Calculated properties

Within PET-OMat-S (machine-learned potential), In6PSb5 [C222] is found to have an average volume per atom of 35 Å³/atom.
Within mTASK, LiTiRhPb [F-43m] is found to have a hole effective mass (harmonic mean over directions) of 0.701 m_e.
VAlSr2O6 [Fm-3m] (on the lattice of Sr2AlTaO6) was studied in HSEsol, where its calculated smallest direct gap equals 2.531 eV.
Within rVV10, AsSeCl [P3m1] (+1.5% biaxial strain in the (0001) plane) is found to have a frequency of the lowest Γ-point optical mode (negative values denote imaginary frequencies) of 90.92 cm-1.
CuLaSi2 [R-3m] was studied in PET-OMAD-S (machine-learned potential), where its frequency of the lowest Γ-point optical mode (negative values denote imaginary frequencies) equals 75.31 cm-1.
Within DFT (r2SCAN), LaCuIn3 [Fmm2] is found to have a DOS within ~0.4 eV of EF of 0.320 states/eV per atom.
LaSeCl [Pmmn] was studied in HSE06+D3(BJ), where its calculated energy gap equals 3.2 eV.
Within DFT (r2SCAN), La2ZrScGe2 [Immm] (at 8 GPa) is found to have an average volume per atom of 23 Å³/atom.
PNO [Cc] was studied in hybrid DFT (HSE06), where its average volume per atom equals 13 Å³/atom.
Within hybrid DFT (HSE06), CdCa2SeO6 [R-3] is found to have an average volume per atom of 12 Å³/atom.
Hg7Se5Te2 [R-3m] was studied in DFT-PBEsol, where its average volume per atom equals 24 Å³/atom.
Within hybrid DFT (HSE06), HfWCu [P4/nmm] is found to have a frequency of the lowest Γ-point optical mode (negative values denote imaginary frequencies) of 75.24 cm-1.